DFT results

We ran DFT (PBE) on CsTlFBr [P4mm] and found that its theoretical direct gap Eg,dir is 2.784 eV.

We ran PBE0@PBE on NaAgCl2 [P4/mmm] ((110) plane strained biaxially by +2.4%, remaining dimensions unchanged) and found that its theoretical direct gap Eg,dir is 5.438 eV.

When BaPbTiSnO6 [F-43m] (uniaxial strain ∥ [001]: -2.4%) is calculated with HSEsol, the theoretical direct gap Eg,dir is 4.329 eV.

When calcite-type InBO3 [R-3c] is calculated with MS2, the theoretical direct gap Eg,dir is 3.726 eV.